Simulation summary

HSE06 (relaxed in HSE06) gives low-density amorphous InGaZnO₄ (4.75 g/cm³) with an O vacancy (E_F at CBM, ½O₂ as reference state, 168-atom structure no. 8) (remark: a learned potential made the glass; not checked against measurements; corrected for the glass's own relaxation) a lowest defect formation energy over all sites, charge state +2 of 2.74 eV.